We ran r²SCAN on tetragonal NaK3O2 (space group P-4m2) and found that its atomic volume is 19.8 A^3/atom.